Sc₄O₄I₃Br [#8] | r2SCAN+D3(BJ)-ATM | calculated smallest valence-to-conduction band gap at the same k-point 2.426 eV